DFT results

Q: What does r2SCAN give for rhombohedral GeSc2Se [R-3m]?
A: The phonon energy at 50% accumulation of the 77 K electrical resistivity is 21 meV.